DFT results

DFT-r2SCAN gives AsCsP2Se7 (C2) a non-SOC r2SCAN band gap of 1.55 eV.
DFT-r2SCAN predicts that Br6CdCl2Sr3 (C2/m) has a non-SOC r2SCAN band gap of 3.77 eV.
DFT-r2SCAN gives AcBrTe (Pnma) a non-SOC r2SCAN band gap of 1.44 eV.
DFT-r2SCAN predicts that C12H16Cu2N8 (Fdd2) has a non-SOC r2SCAN band gap of 2.88 eV.
DFT-r2SCAN gives C5H6ClNO5 (P-1) a non-SOC r2SCAN band gap of 3.20 eV.
DFT-r2SCAN predicts that ordered Hg0.5Zn0.5Te (R3m) has a non-SOC r2SCAN band gap of 0.43 eV.
DFT-r2SCAN gives F5ORb2Sb (I4mm) a non-SOC r2SCAN band gap of 3.99 eV.
DFT-r2SCAN predicts that Na3PaPb2Se6 (C2/m) has a non-SOC r2SCAN band gap of 1.46 eV.
DFT-r2SCAN predicts that ordered Cd0.5Zn0.5Te (R3m) has a non-SOC r2SCAN band gap of 1.27 eV.
DFT-r2SCAN gives C9H6F3NOS (P21) a non-SOC r2SCAN band gap of 3.62 eV.
DFT-r2SCAN gives K2NiF4-type F4Rb2Zn (I4/mmm) a non-SOC r2SCAN band gap of 5.16 eV.
DFT-r2SCAN predicts that C6H16N2O10Te2V2 (P-1) has a non-SOC r2SCAN band gap of 3.29 eV.
DFT-r2SCAN predicts that CdZnTiO4 (Cmcm) has a non-SOC r2SCAN band gap of 3.09 eV.
DFT-r2SCAN predicts that Na2S2O7 (P-1) has a non-SOC r2SCAN band gap of 6.15 eV.
DFT-r2SCAN gives CCsO (I4/mmm) a non-SOC r2SCAN band gap of 2.98 eV.
DFT-r2SCAN gives Al3CaLiN4 (I41/a) a non-SOC r2SCAN band gap of 3.56 eV.
DFT-r2SCAN predicts that C8H9N3O2 (P-1) has a non-SOC r2SCAN band gap of 3.50 eV.
DFT-r2SCAN predicts that C18H12Cl2N2O (P-1) has a non-SOC r2SCAN band gap of 2.42 eV.
DFT-r2SCAN predicts that ordered In0.5Al0.5N (Pmc21) has a non-SOC r2SCAN band gap of 1.78 eV. In the lab, In0.5Al0.5N (alloy, wurtzite, P63mc) shows an optical gap of 2.56 eV (film, sputtered on sapphire, degenerate n-type 10^20-10^21 cm-3, Burstein-Moss shifted).
DFT-r2SCAN gives C2H18N8O8P2 (P-1) a non-SOC r2SCAN band gap of 5.68 eV.
DFT-r2SCAN predicts that B6H6K2 (Fm-3m) has a non-SOC r2SCAN band gap of 5.32 eV.
DFT-r2SCAN predicts that CdFH (Fmmm) has a non-SOC r2SCAN band gap of 0.41 eV.
DFT-r2SCAN gives AgO7ScV2 (C2) a non-SOC r2SCAN band gap of 2.11 eV.
DFT-r2SCAN gives Na4P2Se6 (C2/m) a non-SOC r2SCAN band gap of 2.19 eV.